We ran HSE06 on r²SCAN geometries on an In atom (bonded to 6 O; 3.30 Å from the defect) at interstitial H (charge -1; as H on metal; nearest metals Zn at 1.7 Å, Ga at 1.9 Å, In at 3.0 Å, In at 3.3 Å and Zn at 3.4 Å) in amorphous InGaZnO4 (remark: such values missed their lab check, which had only other elements; a learned potential made the glass; usually not the lowest form at this charge) and found that its indium-115 quadrupolar coupling C_Q is -216 MHz.